Within r2SCAN+U, ScCrO<sub>4</sub> [C222<sub>1</sub>] is found to have an absolute value of eQV_zz/h at the chromium nucleus of 27.7 MHz and a highest Cr NQR frequency of 14.3 MHz.
SrPdPtAl5 [Imm2] was studied in DFT (r2SCAN), where its absolute value of eQV_zz/h at the palladium nucleus equals 9.27 MHz and its highest Pd NQR frequency equals 2.78 MHz.
Within DFT (r2SCAN), SrNiGe<sub>3</sub> [I4mm] is found to have an absolute value of eQV_zz/h at the nickel nucleus of 8.23 MHz and a highest Ni NQR frequency of 4.11 MHz.
ScZr<sub>2</sub>Cu<sub>3</sub> [P4/mmm] was studied in DFT (r2SCAN), where its absolute value of eQV_zz/h at the zirconium nucleus equals 4.97 MHz and its highest Zr NQR frequency equals 1.49 MHz.
Within DFT (r2SCAN), CsHSi<sub>2</sub>O<sub>5</sub> [Pnma] is found to have an absolute value of eQV_zz/h at the hydrogen nucleus of 0.028 MHz, a highest H NQR frequency of 0.023 MHz, a V<sub>zz</sub>(Si) of -3.22 ×10²¹ V/m² and an electric field gradient asymmetry η at the silicon nucleus of 0.18.
Ni<sub>2</sub>Zn<sub>3</sub>Si [Fd-3m] was studied in DFT (r2SCAN), where its absolute value of eQV_zz/h at the zinc nucleus equals 16.6 MHz, its highest Zn NQR frequency equals 4.87 MHz, its V<sub>zz</sub>(Si) equals -5.23 ×10²¹ V/m² and its electric field gradient asymmetry η at the silicon nucleus equals 0.00.
Pd<sub>8</sub>GaAs<sub>2</sub> [Immm] was studied in DFT (r2SCAN), where its absolute value of eQV_zz/h at the arsenic nucleus equals 20.8 MHz and its highest As NQR frequency equals 10.4 MHz.
Within DFT (r2SCAN), ScZrIn<sub>3</sub> [P2<sub>1</sub>/c] is found to have an absolute value of eQV_zz/h at the zirconium nucleus of 18.3 MHz and a highest Zr NQR frequency of 5.43 MHz.
Within r2SCAN+rVV10, Ca4Mg[B4O6(OH)6](CO3)2 [C2/m] is found to have an absolute value of eQV_zz/h at the magnesium nucleus of 10.4 MHz, a highest Mg NQR frequency of 2.82 MHz, a V<sub>zz</sub>(C) of 3.24 ×10²¹ V/m² and an electric field gradient asymmetry η at the carbon nucleus of 0.10.
Within DFT (r2SCAN), HfZr2Ir2In3 [Amm2] is found to have an absolute value of eQV_zz/h at the zirconium nucleus of 45.1 MHz and a highest Zr NQR frequency of 13.3 MHz.
LiMnF4·H2O [Pnma] was studied in r2SCAN+U, where its absolute value of eQV_zz/h at the manganese nucleus equals 27.0 MHz, its highest Mn NQR frequency equals 8.02 MHz, its V<sub>zz</sub>(O) equals -14.3 ×10²¹ V/m², its electric field gradient asymmetry η at the oxygen nucleus equals 0.81, its absolute value of eQV_zz/h at the oxygen nucleus equals 8.87 MHz and its highest O NQR frequency equals 2.42 MHz.
NiSbTe [Pmn2<sub>1</sub>] was studied in DFT (r2SCAN), where its absolute value of eQV_zz/h at the antimony nucleus equals 323 MHz, its highest Sb NQR frequency equals 96.8 MHz, its V<sub>zz</sub>(Te) equals -16.9 ×10²¹ V/m² and its electric field gradient asymmetry η at the tellurium nucleus equals 0.76.
Within r2SCAN+rVV10, RbNbOI<sub>4</sub> [C2] is found to have an absolute value of eQV_zz/h at the niobium nucleus of 90.0 MHz, a highest Nb NQR frequency of 14.9 MHz, a V<sub>zz</sub>(O) of -1.99 ×10²¹ V/m², an electric field gradient asymmetry η at the oxygen nucleus of 0.22, an absolute value of eQV_zz/h at the oxygen nucleus of 1.23 MHz and a highest O NQR frequency of 0.366 MHz.
MgPdAu<sub>2</sub> [P4/mmm] was studied in DFT (r2SCAN), where its absolute value of eQV_zz/h at the palladium nucleus equals 77.1 MHz and its highest Pd NQR frequency equals 23.1 MHz.
GdPd [Cmcm] was studied in DFT (r2SCAN), where its absolute value of eQV_zz/h at the palladium nucleus equals 76.2 MHz and its highest Pd NQR frequency equals 20.9 MHz.
Ba2ZnGeO [P21/m] was studied in r2SCAN+rVV10, where its absolute value of eQV_zz/h at the germanium nucleus equals 13.0 MHz, its highest Ge NQR frequency equals 2.00 MHz, its V<sub>zz</sub>(O) equals 2.67 ×10²¹ V/m², its electric field gradient asymmetry η at the oxygen nucleus equals 0.41, its absolute value of eQV_zz/h at the oxygen nucleus equals 1.65 MHz and its highest O NQR frequency equals 0.481 MHz.
Within DFT (r2SCAN), Ti<sub>4</sub>CuAlC<sub>2</sub> [P-6m2] is found to have an absolute value of eQV_zz/h at the aluminum nucleus of 15.4 MHz, a highest Al NQR frequency of 4.62 MHz, a V<sub>zz</sub>(C) of 0.25 ×10²¹ V/m² and an electric field gradient asymmetry η at the carbon nucleus of 0.00.
BaMnSiSe4 [P21/m] was studied in r2SCAN+rVV10, where its absolute value of eQV_zz/h at the manganese nucleus equals 23.4 MHz, its highest Mn NQR frequency equals 6.22 MHz, its V<sub>zz</sub>(Si) equals -1.09 ×10²¹ V/m² and its electric field gradient asymmetry η at the silicon nucleus equals 0.74.
MgIn<sub>6</sub>Bi [C2/m] was studied in DFT (r2SCAN), where its absolute value of eQV_zz/h at the bismuth nucleus equals 72.3 MHz and its highest Bi NQR frequency equals 11.6 MHz.
Ca<sub>2</sub>Ni<sub>3</sub>Zn [P6<sub>3</sub>/mmc] was studied in DFT (r2SCAN), where its absolute value of eQV_zz/h at the nickel nucleus equals 12.6 MHz, its highest Ni NQR frequency equals 6.33 MHz, its V<sub>zz</sub>(Zn) equals -6.07 ×10²¹ V/m², its electric field gradient asymmetry η at the zinc nucleus equals 0.00, its absolute value of eQV_zz/h at the zinc nucleus equals 17.9 MHz and its highest Zn NQR frequency equals 5.37 MHz.
Within DFT (r2SCAN), Zr<sub>2</sub>NbMoC<sub>4</sub> [R3m] is found to have an absolute value of eQV_zz/h at the molybdenum nucleus of 2.65 MHz and a highest Mo NQR frequency of 0.794 MHz.
Cs<sub>2</sub>Li<sub>2</sub>SnI<sub>6</sub> [C2/m] was studied in r2SCAN+rVV10, where its absolute value of eQV_zz/h at the lithium nucleus equals 0.199 MHz, its highest Li NQR frequency equals 0.099 MHz, its V<sub>zz</sub>(Sn) equals 3.42 ×10²¹ V/m² and its electric field gradient asymmetry η at the tin nucleus equals 0.35.
Within DFT (r2SCAN), HfMoMn [Imma] is found to have an absolute value of eQV_zz/h at the molybdenum nucleus of 4.12 MHz, a highest Mo NQR frequency of 1.24 MHz, a V<sub>zz</sub>(Mn) of -1.78 ×10²¹ V/m², an electric field gradient asymmetry η at the manganese nucleus of 0.83, an absolute value of eQV_zz/h at the manganese nucleus of 14.2 MHz and a highest Mn NQR frequency of 3.86 MHz.
Pd<sub>2</sub>MnAl [P4/mmm] was studied in DFT (r2SCAN), where its absolute value of eQV_zz/h at the manganese nucleus equals 18.3 MHz, its highest Mn NQR frequency equals 5.49 MHz, its V<sub>zz</sub>(Al) equals -0.39 ×10²¹ V/m², its electric field gradient asymmetry η at the aluminum nucleus equals 0.00, its absolute value of eQV_zz/h at the aluminum nucleus equals 1.39 MHz and its highest Al NQR frequency equals 0.417 MHz.
Sr3Ta2VO9 [P-3m1] was studied in r2SCAN+U, where its absolute value of eQV_zz/h at the vanadium nucleus equals 0.159 MHz and its highest V NQR frequency equals 0.033 MHz.
SrRu3O12 [R3c] was studied in DFT (r2SCAN), where its absolute value of eQV_zz/h at the ruthenium nucleus equals 110 MHz and its highest Ru NQR frequency equals 31.8 MHz.
CoRh<sub>6</sub>Ga [C2/m] was studied in DFT (r2SCAN), where its absolute value of eQV_zz/h at the gallium nucleus equals 2.87 MHz and its highest Ga NQR frequency equals 1.50 MHz.
Within DFT (r2SCAN), Rb<sub>2</sub>Pb(OH)<sub>6</sub> [R-3] is found to have an absolute value of eQV_zz/h at the hydrogen nucleus of 0.256 MHz and a highest H NQR frequency of 0.195 MHz.
SrMgPd<sub>2</sub>Al [I-4m2] was studied in DFT (r2SCAN), where its absolute value of eQV_zz/h at the magnesium nucleus equals 3.76 MHz, its highest Mg NQR frequency equals 1.13 MHz, its V<sub>zz</sub>(Pd) equals 5.57 ×10²¹ V/m², its electric field gradient asymmetry η at the palladium nucleus equals 0.91, its absolute value of eQV_zz/h at the palladium nucleus equals 88.9 MHz and its highest Pd NQR frequency equals 23.9 MHz.
Pd<sub>9</sub>Ga<sub>2</sub>Bi [P4/mmm] was studied in DFT (r2SCAN), where its absolute value of eQV_zz/h at the bismuth nucleus equals 89.5 MHz and its highest Bi NQR frequency equals 14.9 MHz.
Within DFT (r2SCAN), olivine-type NaHoGeO<sub>4</sub> is found to have an absolute value of eQV_zz/h at the germanium nucleus of 29.2 MHz and a highest Ge NQR frequency of 4.49 MHz.
Ba<sub>2</sub>CaZn<sub>6</sub> [P6/mmm] was studied in DFT (r2SCAN), where its absolute value of eQV_zz/h at the calcium nucleus equals 0.213 MHz, its highest Ca NQR frequency equals 0.046 MHz, its V<sub>zz</sub>(Zn) equals 6.61 ×10²¹ V/m², its electric field gradient asymmetry η at the zinc nucleus equals 0.18, its absolute value of eQV_zz/h at the zinc nucleus equals 19.5 MHz and its highest Zn NQR frequency equals 5.81 MHz.